Simulation summary

With r2SCAN, we obtain for the Ti_{Al} defect in tetragonal copper dialuminide [I4/mcm] (rich limits set by the pure elements or spontaneous vacancies, ignoring other compounds) (remark: not checked against measurements) a solution energy (Cu-rich, Ti from bulk Ti) of -0.58 eV and a solution energy (Al-rich, Ti from bulk Ti) of -0.34 eV.
With DLPNO-CCSD(T)/CBS//B3LYP-D4 plus ωB97M-V/SMD solvation with no outer waters, we obtain for the aqueous equilibrium [Sb(OH)4]⁻ + C6H6O2 ⇌ [Sb(C6H4O2)(OH)2]⁻ + 2 H2O (ligand, in any protonation state: catecholate) (remark: not checked against measurements, and ωB97M-V/SMD's mean absolute error on binding constants is 8.1 log units) a log10 of the equilibrium constant at 25 °C of 10.9.
With a mean-field microkinetic model on rev-vdW-DF2 (worse than guessing on published processes), we obtain for thermal ALD of Ru on Ru(0001) from Ru(CH2CHCHCH2)(CO)3, then NH3 (doses: 10 Pa for 2 s then 100 Pa for 10 s, with 5 s purges) (remark: this model missed its lab check; the precursor already loosens a ligand as it lands; the model has no sink for the precursor's carbon, so any that stays limits growth; self-limited growth, with solid C favoured; the cycles swing, perhaps falsely, and their mean is taken) a net Ru growth per cycle (400 °C) of 0.53 atoms/nm².
With DD-RSH-CAM, we obtain for the Re_{Mg} defect in rock-salt magnesium monoxide (remark: spin-orbit coupling matters here, and is left out; less sure for a partly filled d or f shell; the host's gap may be too wide) a transition level above valence band (+3/+2) of 2.06 eV, a transition level below conduction band (+3/+2) of 6.46 eV, a transition level above valence band (+2/+1) of 5.02 eV, a transition level below conduction band (+2/+1) of 3.51 eV, a transition level above valence band (+1/0) of 6.04 eV and a transition level below conduction band (+1/0) of 2.49 eV.
Calculations on the etch step (*Ge)SiHF2 + HF(g) → *GeH + SiHF3(g) (HF breaking the last Si-Ge back bond) on Ge(111) with a monolayer of H (one on each outermost Ge atom) (1.25 nm² cell) with RPBE//r²SCAN+rVV10 (remark: not checked against measurements) yield an adsorption energy before reaction (negative if bound) of -0.01 eV, a reaction energy (from the separated reactants to the separated products) of -1.34 eV, a reaction energy (from the separated reactants to the adsorbed products, before desorption) of -1.18 eV and a desorption energy of the gaseous product of -0.16 eV.
With r²SCAN+rVV10, we obtain for the reaction SiMe3Cl → SiMe3* + Cl* (SiMe3Cl = chlorotrimethylsilane) on clean W(110) (1.13 nm² cell) (remark: not checked against measurements) a reaction energy (from the separated reactants to the adsorbed products, with the surface annealed) of -2.56 eV.
With HSE06 on r²SCAN geometries, we obtain for a Ga atom (bonded to 4 O; 3.17 Å from the defect) at an O vacancy holding two H (charge 0; as two H on metals; the missing O was bonded to 1 In, 1 Ga and 2 Zn; nearest metals Ga at 1.9 Å, Zn at 2.2 Å, In at 2.4 Å, Zn at 2.5 Å and Ga at 3.5 Å) in amorphous InGaZnO4 (cooled at 3 K/ps) (remark: such values missed their lab check; a learned potential made the glass) a quadrupole coupling C_Q of ⁷¹Ga of 13.8 MHz.
With HSE06-D3(BJ)//r²SCAN+rVV10, we obtain for the reaction SiH4(g) + H* → SiH3* + H2(g) (exchange with a surface group; the molecule's H atom bonds to the surface group's H atom, and the rest of the molecule stays on the surface) at a surface P atom on H-covered In0.5Ga0.5P(001)-2×2 (one H on each dimer, 1.28 nm² cell) (remark: not checked against measurements; one random arrangement of the alloy) an adsorption energy before reaction (negative if bound) of -0.39 eV, a reaction energy (from the separated reactants to the separated products) of 0.10 eV, a reaction energy (from the separated reactants to the adsorbed products, before desorption) of -0.01 eV and a desorption energy of the gaseous product of 0.11 eV.
With LDA, we obtain for monoclinic P21/c Hf0.5Zr0.5O2 with 6.25% Si substitution on the cation sublattice and 1.56% uncompensated vacancies on the O sublattice (stress-free, one quasi-random Hf15Zr15Si2O63 cell) (remark: not checked against measurements) a mean static permittivity (at fixed strain) of 18.7, a mean optical permittivity of 5.16, a lowest principal static permittivity (at fixed strain) of 16.1, a middle principal static permittivity (at fixed strain) of 18.9 and a highest principal static permittivity (at fixed strain) of 21.0.
Calculations on the Hg_{Hf} defect in baddeleyite-type hafnium(IV) oxide (net spin 1 μB at charge -3 and 0 μB at charge -4, in a metastable form at charge -4) with DD-r²SCAN (remark: one charge is never the lowest (negative U)) yield a transition level above valence band (-3/-4) of 5.51 eV and a transition level below conduction band (-3/-4) of 1.07 eV.
With RPBE//PBE0-D3(BJ), we obtain for the gas-phase reaction Mo(C6H6)(CO)3 → Mo(C6H6)(CO)2 + CO (remark: the same calculation in ωB97M-V missed its lab check) a reaction enthalpy at 298 K of 205.1 kJ/mol.
With r²SCAN + T-matrix and Boltzmann transport, we obtain for the Al_{C} defect in 3C-carborundum [F-43m] (charge +1, 2 unpaired electrons, no free-carrier scattering, 1e20 defects/cm³) (remark: this method missed its lab check on dopants that give free carriers; leaves out scattering by the defect's spin or reorientation; may not be converged in the phonon mesh; rough, as its electronic state depends on the k-points) a lattice thermal conductivity at 300 K (with only the defect's mass change) of 431 W/(m K).
With CCSD(T)//ωB97X-D3(BJ), we obtain for the Cl⁻ + SiOCl⁺ ion-pair channel of gas-phase SiOCl2 under electron impact (remark: not checked against measurements) a thermochemical threshold energy at 0 K of 10.04 eV.
With r2SCAN, we obtain for Sn-doped 4H-SiC (P6₃mc, 1.0×10²¹ cm⁻³, 2.08% of C sites substituted) (periodic array of neutral dopants, site beside 4 Si (hexagonal), at the undoped r2SCAN lattice, site symmetry 3m, no spin-orbit coupling) (remark: not checked against measurements; another form is close in energy, and other methods may prefer it; the valence band edge is ill-defined) a theoretical mean energy of the Sn p level in the gap (above the valence band edge) of 0.62 eV, a theoretical bottom of the Sn p level in the gap (above the valence band edge) of 0.46 eV, a theoretical top of the Sn p level in the gap (above the valence band edge) of 0.78 eV, a filling of the Sn p level in the gap of 100 % and a share on Sn of the Sn p level in the gap of 32 %.
With r2SCAN, we obtain for the Er_{Si} defect in α-trisilicon tetranitride (on the 6c site with 4 N neighbours at a mean 1.74 Å) a distance from the Er atom to its nearest neighbour, N (charge +1) of 2.15 Å, a displacement of the Er atom from the lattice site (charge +1) of 1.91 Å, a distance from the Er atom to its nearest neighbour, N (charge 0) of 2.17 Å, a displacement of the Er atom from the lattice site (charge 0) of 1.95 Å, a distance from the Er atom to its nearest neighbour, N (charge -1) of 2.07 Å and a displacement of the Er atom from the lattice site (charge -1) of 0.18 Å.
Calculations on the reaction F* + H* → HF(g) (recombinative desorption) at the two atoms of one dimer (Ge-F and Ge-H) on Si(001)-(2×1):H surface, apart from the reacting sites (2.36 nm² cell) with transition-state theory on ωB97M-V//r²SCAN+rVV10 with a CCSD(T) cluster correction (remark: r2SCAN+rVV10 missed its lab check on barriers) yield a log10 of the rate constant of crossing the barrier in s⁻¹ (400 °C) of -1.6, a log10 of the rate constant of crossing the barrier in s⁻¹ (600 °C) of 1.8, a log10 of the rate constant of crossing the barrier in s⁻¹ (800 °C) of 4.0 and a log10 of the rate constant of crossing the barrier in s⁻¹ (1000 °C) of 5.4.
With rev-vdW-DF2, we obtain for Al(acac)(CH3)2 adsorbed on Mo(111) (acac: acetylacetonate) a zero-point energy change on adsorption of -0.07 eV, a net Bader charge on the adsorbate of -1.07 e, a work function change on adsorption (one adsorbate per 1.55 nm²) of -0.49 eV and a highest harmonic wavenumber of the adsorbate of 3039 cm-1.
With PBE0-D3(BJ), we obtain for gaseous BBr3(AsH3) a dipole moment of 5.14 D, a HOMO energy of -7.58 eV, a theoretical HOMO-LUMO gap of 6.52 eV, a zero-point energy of 81.4 kJ/mol, a standard entropy at 298 K of 397 J/(mol K) and a harmonic wavenumber of the strongest infrared band of 686 cm-1.
With r²SCAN-D4//PBE0-D3(BJ), we obtain for the gas-phase reaction W(CO)5(CNMe) → W(CO)5 + CNMe (CNMe: methyl isocyanide) (remark: this method missed its lab check) a bond dissociation enthalpy at 298 K of 214.8 kJ/mol.
With PBE0-D3(BJ)//ωB97X-D3(BJ), we obtain for the gas-phase dissociative ionization e⁻ + Al(acac)2 → Al(acac)⁺ + acac + 2 e⁻ (acac: acetylacetonato) (remark: not checked against measurements) a thermochemical threshold energy at 0 K of 11.45 eV.
Calculations on the Ag_{i} defect in anatase (titanium(IV) oxide) with HSE06 yield a distance from the Ag atom to its nearest neighbour, O (charge +3) of 1.95 Å, a distance from the Ag atom to its nearest neighbour, O (charge +2) of 2.07 Å and a distance from the Ag atom to its nearest neighbour, O (charge +1) of 2.18 Å.
Calculations on an In atom (with a share of the trapped electrons; neighbours O at 2.13, 2.25, 2.43 and 2.45 Å; nearest metal Zn at 2.62 Å; 3.02 Å from the defect) at interstitial H (charge -1; as a hydroxyl; nearest metals Ga at 2.4 Å, Zn at 2.5 Å, Zn at 2.5 Å, Ga at 2.8 Å and In at 3.0 Å) in amorphous In-Ga-Zn oxide (In:Ga:Zn = 1:4:1) with r2SCAN (remark: a learned potential made the glass; it may ionize in a larger cell; metals trap two of the electrons, and in HSE06 such forms are almost never as stable as charge +1) yield a gain of s electrons in the atom's sphere (relative to the same atom without the defect) of 0.25.
Calculations on a freestanding Hf0.5Zr0.5O2 membrane with (001) faces and 5 cation layers, derived from the monoclinic P21/c polymorph (Hf and Zr in alternate planes, bare) with PBEsol on r²SCAN+rVV10 geometries (remark: not checked against measurements) yield a surface energy (mean of both faces) of 1.61 J/m2, an energy relative to the bulk monoclinic (P21/c) phase of 536.2 meV per cation, an energy of the crystal that it was cut from relative to the bulk monoclinic (P21/c) phase of 0.1 meV per cation and a magnitude of the difference between its faces' vacuum levels of 0.05 eV.
With CCSD(T)//PBE0-D3(BJ), we obtain for the gas-phase reaction SiH2(NEt2)2 → SiH(NEt2) + HNEt2 (remark: not checked against measurements) an activation enthalpy at 298 K (one step) of 279.6 kJ/mol.
With ωB97M-V//ωB97X-D3(BJ), we obtain for gaseous SiHFI2 (name: fluorodiiodosilane) a change in the cation's energy on relaxing from the neutral's geometry of -0.44 eV.
Calculations on a Cl atom (in AlCl2; bonded to Al, and to Ru of the surface) of reacted AlCl3 (split into AlCl2 (on Ru) and Cl (on Al and Ru)) on clean (110) surface of RuAl (coverage 1.00 per nm²) with PBEsol ΔSCF on r²SCAN+rVV10 geometries (remark: not checked against measurements; other products may be lower) yield a core-level Cl 2p3/2 binding-energy shift (relative to Cl bonded to Al in gaseous AlCl3, after adding the adsorbate-free surface's work function) of -2.89 eV.
Calculations on the reaction Si-O + H2O → Si-OH + H-O of one molecule with one Si-O bond in densified a-SiO2 (mean over 3 typical bonds) with r²SCAN on r²SCAN+rVV10 geometries (remark: barely checked against measurements; the glass is a bond-switching model; probably about 0.2 eV too low, to judge by coupled cluster on molecules; at some sites the attacked bond doesn't fully break; includes the molecule's move from another atom, where it may react more easily) yield an activation barrier (from the molecule's lowest state beside the bond) of 1.67 eV.
Calculations on the reaction O-H* + HfI4 → O-HfI3* + HI on TiN(111), with a full layer of O in the places of the next N, and H on one O in three (0.93 nm² cell) with r²SCAN+rVV10 (remark: not checked against measurements) yield a reaction energy (from the separated reactants to the adsorbed products) of -1.05 eV, a reaction energy (from the separated reactants to the separated products) of -0.70 eV and a desorption energy of the gaseous product of 0.35 eV.
With r²SCAN+rVV10, we obtain for Ga-substituted polar orthorhombic ZrO2 with Ga on 6.25% of cation sites and 1.56% of the O sites vacant to compensate it ((001) film at -2% biaxial strain, one quasi-random Zr30Ga2O63 cell) (remark: not checked against measurements) a mean static permittivity (at fixed strain) of 26.5, a static permittivity normal to the film (at fixed strain) of 34.1, a mean optical permittivity of 5.00, a static permittivity along the long axis a (at fixed strain) of 20.3, a static permittivity along b (at fixed strain) of 24.9 and a static permittivity along the polar axis c (at fixed strain) of 34.1.
With scalar-relativistic r²SCAN, we obtain for an isolated pair of neutral Na and V atoms (lowest electronic state found) a highest occupied orbital energy (0.15 Å apart) of -5.38 eV, a highest occupied orbital energy (0.2 Å apart) of -4.07 eV, a highest occupied orbital energy (0.25 Å apart) of -3.58 eV, a highest occupied orbital energy (0.3 Å apart) of -3.66 eV, a highest occupied orbital energy (0.35 Å apart) of -3.72 eV and a highest occupied orbital energy (0.4 Å apart) of -4.89 eV.
Calculations on the reaction NH3(g) → NH2* + H* (dissociative adsorption; NH2 goes to the Ga atom and H to the N atom) at two bonded surface atoms (bare Ga and bare N) on clean GaN(10-10), with one Al atom in the nearest like top site that isn't bonded to the site (1.32 nm² cell) with r²SCAN+rVV10 yield a N-Ga distance at the transition state (a bond that the reaction forms) of 1.98 Å, a H-N distance at the transition state (a bond that the reaction forms) of 1.40 Å, a N-H distance at the transition state (a bond that the reaction breaks) of 1.27 Å and a lower bound on the transition state's imaginary frequency of 1375 cm-1.
With RPBE, we obtain for the L12 Al3Sc(111) / C11b MoSi2(110) junction (listed from the bottom up, matched at 4:7 surface cells, strained by up to 1.8%, each crystal's close-packed rows turned from the last one's by 10°) (remark: the same calculation in r2SCAN missed its lab check; an idealized interface) a work of adhesion (between the lower Al3Sc and the upper MoSi2) of 2.05 J/m².